Simulation summary

Formula	Space group	Method	Calculated band-gap energy [eV]
W2SSe3	P-1	r2SCAN+SOC	0.00
Al₂GaInB₂Sb₆	Cm	HSE06	0.00